- ZnAlPO [P4/nmm, tetragonal]: r2SCAN+rVV10 calculated density 3.83 g/cc, energy above the convex hull of competing phases 239 meV per atom, crystal binding energy relative to isolated atoms 4.35 eV per atom